First-principles data

At the derived from AMSET without the carriers' screening of phonons (r2SCAN's bands fitted to HSE06's, with spin-orbit coupling), and from the phonons' Boltzmann equation (r2SCAN) level, NaMg3NbAs4 [P-43m] (temperature: 300) shows a peak p-type ZT at 600 K with the lattice thermal conductivity scaled from 300 K of 0.25.

According to derived from AMSET without the carriers' screening of phonons (r2SCAN's bands fitted to HSE06's, with spin-orbit coupling), and from the phonons' Boltzmann equation (r2SCAN), Ag3NSeO3 [R3c] has a peak p-type ZT at 600 K with the lattice thermal conductivity scaled from 300 K of 0.4.